{"compound": "Cu", "space_group": "Fm-3m", "system": "Ru on Cu's site at the top of the slip by 1/2[1-10] on (110)", "method": "PBEsol on r2SCAN geometries", "remark": "not checked against measurements", "E_seg at the site nearest the fault plane, negative for binding [eV]": 0.243, "E_seg at the most stable site near the fault, negative for binding [eV]": 0.014}
{"compound": "otherwise hydrogen-terminated Ge(110) surface", "system": "band of the symmetric Si-H stretch of SiH3 bonded to Ge (one mode per cell) at the reacting site before the step SiH3* → SiH* + H2(g) (at two bonded surface atoms (Ge-SiH3 and Ge-H)), 1.4 nm² per periodic cell", "method": "PBEsol", "⟨d⟩ of the stretching bonds [Å]": 1.501}
{"compound": "Ta substituting for one Mo atom at a depth of 3.0 Å in Mo(100)", "method": "r2SCAN+rVV10 on rescaled rev-vdW-DF2 geometries", "remark": "the same calculation in rev-vdW-DF2 missed its lab check on pure metals", "substitutional formation energy E_form (Ta supplied by solid tantalum, Mo removed to solid molybdenum) [eV]": -0.56, "solute segregation energy (zero at the corresponding site 4.6 Å deep, negative where this site is more stable) [eV]": -0.20}
{"compound": "hydroxylated monoclinic HfO2(-111), with 2.3 terminal OH and 2.3 bridging OH per nm²", "system": "surface Hf atom (bonded to 6 O, and to S of the adsorbate; 1.8 Å below the adsorbate-free surface's top heavy atom) beside intact adsorbed HexSH, coverage 0.76 per nm²", "method": "HSE06 ΔSCF on r2SCAN+rVV10 geometries", "remark": "its lab check passed, but had no case like this; its calibration, in a metal, may not carry over; less sure for a transition metal in a compound", "Hf 4f7/2 BE (vs. E_vac of the adsorbate-free surface, one-point calibration to experiment) [eV]": 21.40}
{"compound": "bare Ru(0001) surface", "system": "reaction HfCp(NMe2)3 → Hf(C5H5)(NMe2)2* + NMe2* (HfCp(NMe2)3 = (cyclopentadienyl)tris(dimethylamido)hafnium) at a full inhibitor layer of butylamine (bound by BuNH2 → C4H10N* + ½ H2; 2.5 per nm²), in-plane cell area 1.57 nm²", "method": "r2SCAN+rVV10", "remark": "an unconfirmed saddle; the inhibitors move aside, over an unknown barrier", "reacting Hf-N distance at the transition state [Å]": 3.28, "reacting N-Ru distance at the transition state [Å]": 2.45}
{"compound": "diamond cubic silicon", "space_group": "Fd-3m, cubic", "system": "substitutional Ti, spin-polarized, total moment 0 μB at charge state 0 and 1 μB at charge state -1", "method": "HISS", "remark": "this method missed its lab check", "trap level Et − Ev (0/−1) [eV]": 0.98, "trap depth Ec − Et (0/−1) [eV]": 0.44, "experiment": "Si (Fd-3m): defect level above the valence band 0.26 eV (for Ti, acceptor), defect level below the conduction band 0.09 eV (single crystal, for Ti, acceptor, -/0, DLTS)"}
{"compound": "surface of dried amorphous SiO2, with exposed Si atoms under strain and 1.4 free OH per square nanometre", "system": "surface O atom (bonded to Si, and to C of the adsorbate; 0.2 Å below the adsorbate-free surface's top heavy atom) beside reacted butanal (inserted into a surface Si-O bond), adsorbate coverage of 0.69 per nm²", "method": "r2SCAN on r2SCAN+rVV10 geometries", "remark": "one small patch, and a learned potential made the glass; the surface is metastable, as it has a lower form; other products may be lower", "ground-state QTAIM charge of O [e]": -1.39, "atoms-in-molecules (AIM) charge on O with the core vacancy present and its charge counted [e]": -0.78}
{"compound": "layer of P adatoms on the Si-terminated (111) surface of CoSi2", "system": "slab cell with a surface area of 1.12 nm²", "method": "rev-vdW-DF2", "electron work function at a surface coverage of 0.9 nm⁻² [eV]": 5.17, "average net Bader charge on each adsorbate at 0.9 nm^-2 [e]": -0.64, "electron work function at a surface coverage of 2.7 nm⁻² [eV]": 5.08, "average net Bader charge on each adsorbate at 2.7 nm^-2 [e]": -0.22, "electron work function at a surface coverage of 5.4 nm⁻² [eV]": 5.33, "average net Bader charge on each adsorbate at 5.4 nm^-2 [e]": -0.51}
{"compound": "AlN", "space_group": "P63mc", "system": "ordered alloy with Y on 1 of 8 Al sites, wurtzite structure, neutral Al7YN8 cell of symmetry P3m1, in tension along [0001], other stresses relaxed", "method": "RPBE", "remark": "not checked against measurements; earlier instabilities weren't tested", "theoretical tensile strength, taken at the first true-stress peak [GPa]": 25.0, "critical engineering strain εc at peak tensile stress [%]": 12.5, "relative change in theoretical tensile strength σth vs. the pure host [%]": -29.5}
{"compound": "gaseous Ru(dmbd)(CO)3", "system": "dmbd: 2,3-dimethylbutadiene", "method": "ωB97X-D3(BJ)", "permanent electric dipole moment (μ) [D]": 2.75}
{"compound": "rutile-type TiO2", "system": "P42/mnm structure, (001) layer retaining 25% of its full misfit strain on RhO2", "method": "PBEsol", "remark": "not checked against measurements", "energy cost of straining the stress-free cell [meV per formula unit]": 3.1, "mean biaxial stress (negative if compressive) [GPa]": -2.5, "applied in-plane strain ε∥ (biaxial, tensile > 0) [%]": -0.68}
{"compound": "interstitial hydrogen near the 4H-SiC(0001)/Al2O3 interface", "system": "3.7 Å into the amorphous Al2O3 from interface 1, the Si face, (0001), of 4H-SiC against Al2O3, bonded to 1 O at charge +1, bonded to 2 Al at charge -1", "method": "TASK", "remark": "one site in one model; its depth differs with its charge; the same calculation in HSE06 missed its lab check", "disproportionation energy U_eff for 2 D^q → D^(q+1) + D^(q−1), q = 0 [eV]": -3.50}
{"compound": "Si44N62H26 model of a-SiN:H with 20% hydrogen content", "system": "reaction Si-N + H2 → Si-H + H-N of one molecule with one Si-N bond, local geometry of one bond selected for a low transition state: length 1.75 Å, Si–N–Si angles involving it 116° and 133°, 4 N nearest neighbours at the attacked Si, 3 Si at the leaving N", "method": "r2SCAN+rVV10", "remark": "the glass is a bond-switching model", "calculated gamma-point energy gap of the simulation cell before exposure to the molecule [eV]": 3.98, "calculated supercell band gap at Γ with the unreacted molecule nearby [eV]": 3.99}
{"compound": "CH(ads) on Mo5Si3(110) with Si termination", "method": "rev-vdW-DF2", "remark": "this method missed its lab check", "formation energy relative to CH4(g) and H2(g) [eV]": 0.95}
{"compound": "elementary step Ta(cyclo[CCHCHCHCH])(CO)4* → Ta(CO)4* + cyclo[CCHCHCHCH]* over Al3Ta(110) with Al termination", "method": "RPBE//rev-vdW-DF2", "remark": "this method puts whole depositions too far uphill", "energy change of the surface reaction, each species adsorbed on its own [eV]": -0.34}
{"compound": "polar orthorhombic (Pca21) HfO2 with Zr on 75% of the cation sites, with the dopants filling adjacent cation planes in turn, normal to the polar phase's b axis", "system": "stress-free, Zr24Hf8O64 cell", "method": "PBEsol", "mean static relative permittivity at constant strain": 25.3, "static dielectric constant along the long a axis at fixed strain": 22.0, "strain-clamped static dielectric constant εbb": 27.8, "ε33^S (static, polar axis c)": 26.0}
{"compound": "ScRh3C", "space_group": "Pm-3m, cubic", "system": "crystal structure from r2SCAN", "method": "r2SCAN + Boltzmann transport with a constant relaxation time", "remark": "this method missed its lab check on Hall coefficients for a constant mean free path; its Fermi surface is small, so slight doping could change this greatly", "ordinary RH (295 K, B → 0) [×10⁻¹⁰ m³/C]": 162}
{"compound": "amorphous In-Ga-Zn oxide (In:Ga:Zn = 1:3:2)", "system": "O atom (bonded to 2 Ga and 1 Zn; 3.64 Å from the defect) at interstitial H (charge +1; as a hydroxyl; nearest metals Ga at 2.4 Å, Zn at 2.5 Å, Zn at 2.8 Å, Zn at 2.9 Å and Zn at 2.9 Å)", "method": "r2SCAN", "remark": "not checked against measurements; a learned potential made the glass; without the cell's charged background, about 0.2 eV higher per unit of positive charge; with the core hole its sign may differ", "O 1s BE shift (initial state only) vs. mean O BE of the defect-free film [eV]": 0.11, "O 1s binding energy shift without final-state effects, relative to the same atom in the absence of the defect [eV]": 0.09}
{"compound": "monoclinic ZrO2", "space_group": "P21/c", "system": "interstitial Fe, with the pure elements as reservoirs", "method": "r2SCAN with HSE06 band edges", "remark": "a lower state may be missing; not checked against measurements", "defect formation energy E^f for a mid-gap Fermi level [eV]": 1.45, "stable charge state q at midgap EF [e]": 2}
{"compound": "organosilicate glass (SiCOH) with 25% of its bridges as Si-CH2-Si (Si32C16O48H32 model)", "system": "one Xe atom", "method": "transition-state theory on r2SCAN+rVV10", "remark": "not checked against measurements; the glass is a bond-switching model; may hold only below about 10^4 Pa; uncertain by an order of magnitude or more; a real film may be far more permeable", "log₁₀[P/(mol m⁻¹ s⁻¹ Pa⁻¹)] for the dilute gas at 25 °C, 5-cell median": -38.3}
{"compound": "Al(acac)(CH3)2* on Rh(211)", "system": "acac: acetylacetonate", "method": "rev-vdW-DF2", "remark": "some starts fell apart, so it may be short-lived", "longest C–O bond in the adsorbed species [Å]": 1.32, "d(Al–O) in the adsorbate [Å]": 1.85}
{"compound": "the gas-phase dissociation GeH3(NH2) → GeH3 + NH2", "method": "ωB97M-V//ωB97X-D3(BJ)", "remark": "not checked against measurements", "bond dissociation energy (BDE) at 0 K [eV]": 3.52}
{"compound": "one H substituting for O in amorphous In-Ga-Zn oxide (In:Ga:Zn = 1:1:4)", "system": "EF = EC, with ½O2 and ½H2 as reference states", "method": "HISS", "remark": "a learned potential made the glass; not checked against measurements; some of its traps are shallow in r2SCAN, and may ionise in a larger cell", "formation energy spread (1σ) over sites at charge -1 [eV]": 0.50}
{"compound": "a shorted capacitor of wurtzite GaN (0001) between B-ended ZrB2(0001) electrodes", "system": "8 cation planes thick, AlB2-type ZrB2 strained to fit the film, abrupt single-domain model", "method": "RPBE on r2SCAN+rVV10 geometries", "remark": "the same calculation in HSE06 missed its lab check; sensitive to the k-mesh; a band edge is near the Fermi level in r2SCAN+rVV10, so carriers may spill into the film; in GaN, electron barriers came out too high and hole barriers too low", "electron SBH at the interface on the tail side of the polarization vector [eV]": -0.01, "electron Schottky barrier height with polarization pointing toward the interface [eV]": 1.24, "hole Schottky barrier height with polarization pointing away from the interface [eV]": 2.00, "EF − EV at the interface that the polarisation points towards [eV]": 0.74}